HISS gives La2Pt6PdB (R-3m) an electronic density of states near the Fermi level (within about 0.4 eV) of 0.426 states/eV per atom.
HISS predicts that Zr6C5O (#12) has an atomic volume of 13 Å^3/atom.
LDA gives the (110) surface of KO (Cmce) (4.8 Å film) an E_vac − E_CBM of 1.2 eV.
PBEsol+SOC gives Ba2La2CoTe2O12 (#148) a theoretical bandgap energy of 0.3 eV.